Computed values

| Compound | Symmetry | Theory | Result |
|---|---|---|---|
| RhTi$_2$Ge$_2$ | P4/mbm | r2SCAN | germanium 4p occupation number per atom 3.0; Ge 4p-band center vs. E$_F$ (occupied states) -3.97 eV |
| Ca2Mg3Ga4 | Cmce | r2SCAN | gallium 4s occupation number per atom 1.5; Ga 4s-band center vs. E$_F$ (occupied states) -6.15 eV; gallium 4p occupation number per atom 3.0; Ga 4p-band center vs. E$_F$ (occupied states) -2.42 eV |
| K$_2$VF$_5$·H$_2$O | C2/c | r2SCAN+U | potassium 3p occupation number per atom 6.0; K 3p-band center vs. VBM (occupied states) -12.60 eV; vanadium 3d occupation number per atom 3.0; V 3d-band center vs. VBM (occupied states) -2.37 eV; oxygen 2p occupation number per atom 5.1; O 2p-band center vs. VBM (occupied states) -5.83 eV |
| Re$_3$Y$_2$Si$_5$ | P4/mnc | r2SCAN | yttrium 4d occupation number per atom 2.2; Y 4d-band center vs. E$_F$ (occupied states) -3.00 eV; rhenium 5d occupation number per atom 6.3; Re 5d-band center vs. E$_F$ (occupied states) -2.84 eV; silicon 3p occupation number per atom 2.8; Si 3p-band center vs. E$_F$ (occupied states) -4.11 eV |
| La3Pd2Cu3 | Cmcm | r2SCAN | lanthanum 5d occupation number per atom 2.2; La 5d-band center vs. E$_F$ (occupied states) -2.22 eV; lanthanum 4f occupation number per atom 0.2; La 4f-band center vs. E$_F$ (occupied states) -2.17 eV; palladium 4d occupation number per atom 9.3; Pd 4d-band center vs. E$_F$ (occupied states) -3.39 eV |
| Mg$_6$ScY$_3$ | P2$_1$/m | r2SCAN | yttrium 4d occupation number per atom 2.6; Y 4d-band center vs. E$_F$ (occupied states) -1.13 eV; scandium 3d occupation number per atom 2.1; Sc 3d-band center vs. E$_F$ (occupied states) -0.91 eV |
| SnRhTb | P$\bar{6}$2m | r2SCAN | tin 5p occupation number per atom 2.7; Sn 5p-band center vs. E$_F$ (occupied states) -2.77 eV |
| C$_{12}$H$_{12}$O$_6$P$_2$Pb | C2/c | r2SCAN+rVV10 | lead 6s occupation number per atom 1.9; Pb 6s-band center vs. VBM (occupied states) -4.37 eV; lead 6p occupation number per atom 0.8; Pb 6p-band center vs. VBM (occupied states) -3.37 eV; hydrogen 1s occupation number per atom 0.6; H 1s-band center vs. VBM (occupied states) -5.21 eV |